At the HSE06 level, hexagonal CdO (P63/mmc) shows a theoretical band-gap energy of 0.96 eV. In experiments on CdO (phase not stated), the band gap is 0.84 eV (100 K, indirect, thermoreflectance).
According to rSCAN, TiMoS4 (P-6m2) (-1% uniaxial strain along [1-100]) has a theoretical band-gap energy of 0.00 eV.
At the HSE06@PBE level, orthorhombic AlB2P3 (Cmcm) (pressure: 1.5 GPa) shows a theoretical band-gap energy of 0.62 eV.
At the HSE06 level, rhombohedral SnGeSe2 (R-3m) ((0001) biaxial strain, ε = +1.2%) shows a theoretical band-gap energy of 0.00 eV.